Task: estimate the DFT-r2SCAN result for the (211) surface of ScNi4P2 (space group P42/mnm) (no spin).
Answer: work function 4.51 eV

Task: estimate the DFT-r2SCAN result for the NbCr<sub>2</sub>GaC<sub>2</sub> (10-10) surface (space group P6<sub>3</sub>/mmc).
Answer: work function 4.18 eV

Task: estimate the DFT-r2SCAN result for the V<sub>4</sub>Rh (001) surface (space group C2/m).
Answer: work function 3.87 eV

Task: estimate the DFT-r2SCAN result for the RhCuZn<sub>2</sub> (110) surface (space group Fm-3m).
Answer: work function 4.73 eV

Task: estimate the r2SCAN+rVV10 result for the LiCdBi (100) surface (space group Pnma).
Answer: work function 3.76 eV

Q: What does r2SCAN+rVV10 give for the Pd<sub>2</sub>CdPb (110) surface (space group Fm-3m)?
A: The work function is 4.46 eV.

Task: estimate the DFT-r2SCAN result for the Co<sub>2</sub>Rh (103) surface (space group Pnma).
Answer: work function 4.70 eV

Task: estimate the DFT-r2SCAN result for the (001) surface of MnCoSi2 (space group P21).
Answer: work function 4.65 eV

Task: estimate the DFT-r2SCAN result for the AgGe<sub>4</sub>As<sub>3</sub> (110) surface (space group P-43m).
Answer: work function 4.56 eV

Q: What does DFT-PBEsol give for the CuAl2-type FeGe<sub>2</sub> (112) surface?
A: The work function is 4.47 eV.

Q: What does DFT-r2SCAN give for the Nb<sub>3</sub>Zn (211) surface (space group Pm-3n)?
A: The work function is 3.85 eV.

Task: estimate the DFT-r2SCAN result for the (111) surface of Ni6CuGa (space group P4/mmm).
Answer: work function 4.59 eV

Task: estimate the DFT-r2SCAN result for the Co<sub>6</sub>PdPt (104) surface (space group P4/mmm).
Answer: work function 4.93 eV

Q: What does DFT-r2SCAN give for the TiVN<sub>2</sub> (210) surface (space group Fd-3m)?
A: The work function is 3.04 eV.

Task: estimate the DFT-r2SCAN result for the LiMn<sub>2</sub>Ga (110) surface (space group F-43m).
Answer: work function 4.13 eV

Q: What does r2SCAN+rVV10 give for the SrPd<sub>2</sub>Bi (001) surface (space group Pmmn)?
A: The work function is 2.54 eV.

Task: estimate the DFT-r2SCAN result for the Sr<sub>2</sub>NiO<sub>4</sub> (001) surface (space group I4/mmm).
Answer: work function 3.75 eV

Q: What does DFT-r2SCAN give for the LiAlW<sub>2</sub>N<sub>4</sub> (010) surface (space group Pnnm)?
A: The work function is 3.37 eV.

Q: What does DFT-r2SCAN give for the V<sub>2</sub>P (112) surface (space group Pnma)?
A: The work function is 4.23 eV.

Task: estimate the DFT-r2SCAN result for the PdSi<sub>2</sub>P<sub>3</sub> (100) surface (space group Imm2).
Answer: work function 5.30 eV

Task: estimate the DFT-r2SCAN result for the ScNi<sub>4</sub>Si<sub>2</sub> (211) surface (space group P4<sub>2</sub>/mnm) (spin-unpolarized).
Answer: work function 4.53 eV

Q: What does DFT-r2SCAN give for the (01-18) surface of V2Fe4BeSi (space group R-3m) (no spin)?
A: The work function is 4.79 eV.

Q: What does r2SCAN+rVV10 give for the Cs<sub>2</sub>V<sub>2</sub>As<sub>2</sub>S (010) surface (space group Cmmm)?
A: The work function is 1.71 eV.

Task: estimate the DFT-r2SCAN result for the (01-15) surface of Lu2CoRu3 (space group R-3m).
Answer: work function 3.84 eV